{"formula": "CsAgCdS2", "sg": "I-4m2, No. 119", "xc": "mBJ", "reciprocal of the direction-averaged inverse hole effective mass [m_0]": 1.158, "median energy of optical transitions [eV]": 6.851}